Simulation summary

## Ga₂MgY₂ (P4/mbm), (100) facet, 3.7 Å thick layer
vdW-DF3-opt2 results
remark: doubtful: it includes the strain energy of another functional's geometry
specific surface energy: 1.39 J/m^2

## C₂GeInTi₄ (P6̄m2), (112̄0) facet, 7.7 Å thick layer
r2SCAN results
specific surface energy: 2.34 J/m^2

## AlRu₂Ti (P4/mmm), (110) facet, 6.4 Å thick layer
PBEsol results
specific surface energy: 2.70 J/m^2

## Cs₂SbTl (Imm2), (010) facet, 9.4 Å thick layer
HSE06 results
specific surface energy: 0.20 J/m^2